Calculated properties

Crystal, Symmetry, Case, Method, Remark, Result
tausonite (strontium titanate), -, "Sb substitutional on Ti (Sb_Ti), chemical potentials referenced to the elemental phases", r²SCAN with HSE06 band edges, not checked against measurements, defect formation energy with E_F halfway between the VBM and CBM 4.86 eV; most stable charge state with the Fermi level at midgap 1 e
diamond-cubic Ge, Fd-3m, "Br on Ge's site, with the pure elements as reservoirs", DFT-HSE06, an unsure finite-size correction; not checked against measurements, defect formation energy with E_F halfway between the VBM and CBM 2.88 eV; most stable charge state with the Fermi level at midgap 1 e; energy of formation for net charge +2 with the electron chemical potential at the VBM 2.41 eV; energy of formation for net charge +1 with the electron chemical potential at the VBM 2.50 eV; energy of formation for net charge 0 with the electron chemical potential at the VBM 2.95 eV
rhombohedral indium gallium zinc oxide, R3m, "Fe substitutional on Ga (Fe_Ga), chemical potentials referenced to the elemental phases", DFT-HSE06, a hybrid suits this metal reservoir poorly; not checked against measurements, defect formation energy with E_F halfway between the VBM and CBM 0.64 eV; most stable charge state with the Fermi level at midgap 0.00 e; energy of formation for net charge +1 with the electron chemical potential at the VBM -0.11 eV; energy of formation for net charge 0 with the electron chemical potential at the VBM 0.64 eV
cubic diamond (carbon), -, "Rh at a substitutional site (Rh_C), chemical potentials referenced to the elemental phases", DFT-HSE06, a hybrid suits this metal reservoir poorly; not checked against measurements, defect formation energy with E_F halfway between the VBM and CBM 9.52 eV; most stable charge state with the Fermi level at midgap 1 e; energy of formation for net charge +1 with the electron chemical potential at the VBM 6.87 eV; energy of formation for net charge 0 with the electron chemical potential at the VBM 9.80 eV; energy of formation for net charge -1 with the electron chemical potential at the VBM 14.00 eV
periclase (magnesium oxide), -, "Bi substitutional on Mg (Bi_Mg), chemical potentials referenced to the elemental phases", rev-vdW-DF2 with HSE06 band edges, not checked against measurements, defect formation energy with E_F halfway between the VBM and CBM 6.97 eV; most stable charge state with the Fermi level at midgap 1 e
indium antimonide-I, -, "P substitutional on Sb (P_Sb), chemical potentials referenced to the elemental phases", DFT-HSE06, an unsure finite-size correction; not checked against measurements, defect formation energy with E_F halfway between the VBM and CBM 0.01 eV; most stable charge state with the Fermi level at midgap 0.00 e; energy of formation for net charge 0 with the electron chemical potential at the VBM 0.01 eV
monoclinic hafnium oxide, -, "interstitial B (B_i), chemical potentials referenced to the elemental phases", r²SCAN with HSE06 band edges, a lower state may be missing; not checked against measurements, defect formation energy with E_F halfway between the VBM and CBM 0.66 eV; most stable charge state with the Fermi level at midgap 3 e
wurtzite zinc oxide, P63mc, "Sb substitutional on Zn (Sb_Zn), chemical potentials referenced to the elemental phases", DFT-HSE06, not checked against measurements, defect formation energy with E_F halfway between the VBM and CBM 1.71 eV; most stable charge state with the Fermi level at midgap 2 e; energy of formation for net charge +3 with the electron chemical potential at the VBM -2.04 eV; energy of formation for net charge +2 with the electron chemical potential at the VBM -0.84 eV; energy of formation for net charge +1 with the electron chemical potential at the VBM 0.53 eV
trigonal tellurium, -, "Sn at a substitutional site (Sn_Te), chemical potentials referenced to the elemental phases", rev-vdW-DF2 with HSE06 band edges, an unsure finite-size correction; not checked against measurements, defect formation energy with E_F halfway between the VBM and CBM 0.21 eV; most stable charge state with the Fermi level at midgap -2 e
B-tantalum pentoxide, C2/c, "B substitutional on Ta (B_Ta), chemical potentials referenced to the elemental phases", DFT-HSE06, a hybrid suits this metal reservoir poorly; not checked against measurements, defect formation energy with E_F halfway between the VBM and CBM 5.19 eV; most stable charge state with the Fermi level at midgap -2 e; energy of formation for net charge -2 with the electron chemical potential at the VBM 9.95 eV
sinoite (disilicon dinitride oxide), -, "interstitial Mn (Mn_i), chemical potentials referenced to the elemental phases", rev-vdW-DF2 with HSE06 band edges, a lower state may be missing; not checked against measurements, defect formation energy with E_F halfway between the VBM and CBM 3.21 eV; most stable charge state with the Fermi level at midgap 1 e
alpha-aluminum fluoride, -, "Sb substitutional on Al (Sb_Al), chemical potentials referenced to the elemental phases", r²SCAN with HSE06 band edges, not checked against measurements, defect formation energy with E_F halfway between the VBM and CBM 7.78 eV; most stable charge state with the Fermi level at midgap 0.00 e